Crystal; Symmetry; System; Functional; Remark; Result
[Cu(C6H18N4)(H2O)]²⁺ dissolved in water; -; "square pyramidal, doublet, ligand bound by 4 amine N; ligand, in any protonation state: triethylenetetramine"; B3LYP-D4/C-PCM with 12 explicit outer waters; -; "average Cu–N(amine) bond length 2.053 Å; mean bond length ⟨Cu–Ow⟩ 2.269 Å; number of hydrogen bonds donated to outer-sphere water molecules 8; no. of H-bonds accepted from outer H₂O 1"
tetragonal BaTiO3; P4mm; vanadium (V, which isn't a vacancy) on Ti's site, with the pure elements as reservoirs; HSE; "the perfect host is probably unstable at 0 K; a hybrid suits this metal reservoir poorly; not checked against measurements"; "formation energy for EF in the middle of the band gap 1.62 eV; favored charge state for the Fermi level at the gap center 1 e; formation energy at the VBM for charge state +1 -0.06 eV; formation energy at the VBM for charge state 0 1.93 eV; formation energy at the VBM for charge state -1 4.29 eV; formation energy at the VBM for charge state -2 7.26 eV"
one Si atom on free-standing graphene with a V6 pore whose 6 edge carbons are each capped by one F; -; -; r2SCAN+rVV10; "a trap on the path costs more to leave; leaving the opening costs more"; ZPE correction to the penetration barrier, from the adsorbed state 0.00 eV
amorphous In-Zn-O with In:Zn = 1:2; -; "Zn atom (with a share of the trapped electrons; neighbours O at 1.98, 2.03 and 2.19 Å; nearest metal Zn at 2.60 Å; 1.46 Å from the defect) at an O vacancy with one H 2.9 Å away (charge -1; as H on metal; the missing O was bonded to 4 Zn; the metals nearest to the vacant site are Zn at 1.5 Å, Zn at 1.6 Å, Zn at 1.8 Å, Zn at 2.3 Å and Zn at 3.2 Å)"; HSE06 on r2SCAN geometries; "such values missed their lab check; a learned potential made the glass; it may ionize in a larger cell; metals trap two of the electrons, and in HSE06 such forms are almost never as stable as charge +1; the sign means little, as η is near 1"; "⁶⁷Zn quadrupolar coupling constant C_Q -16.1 MHz; asymmetry ηQ of the quadrupole coupling tensor 0.98"
magnesium zinc oxide (MgZnO2); Pmc21; Ca(Mg), ordered phase of the alloy; DD-RSH-CAM; -; "Ca–O nearest-neighbour bond length for charge +1 2.14 Å; Ca displacement from the ideal lattice site, charge state +1 0.06 Å; Ca–O nearest-neighbour bond length for charge 0 2.17 Å; Ca displacement from the ideal lattice site, charge state 0 0.04 Å"
Ag at the Σ3 (112)[1-10] CTB in BCC W; -; substitutional at W site, 8.13 solute atoms/nm²; PBEsol + Landauer transport; "the same calculation in r2SCAN missed its lab check on pure metals' clean boundaries; the solute changed the boundary's structure; may not be converged"; "solute-induced increase in specific grain boundary resistance 0.449 fΩ m²; specific resistance 1.41 fΩ m²; mean electron reflection probability 56.6 %; Landauer conductance per unit area 0.4003 ×10¹⁵ S/m²"
reaction Ni(EtCp)2(g) + 2 SiH3N(CH3)2(g) → NiSi2(s) + 2 cyclo[C(CHCH3)CHCHCHCH](g) + 2 HN(CH3)2(g) + 3 H2(g); -; -; r2SCAN+rVV10//rev-vdW-DF2; this method missed its lab check, putting depositions too far uphill; "electronic energy change of the reaction, ΔE 1.15 eV; ΔG at 200 °C with each gas at 1 bar -1.50 eV; ΔG at 300 °C with each gas at 1 bar -2.00 eV; ΔG at 400 °C with each gas at 1 bar -2.50 eV"
gaseous Al(OMe); -; name: methoxoaluminium; binary-encounter-Bethe (BEB) theory on G0W0 levels//ωB97X-D3(BJ); not checked against measurements; peak position of the electron-impact ionization cross section 66 eV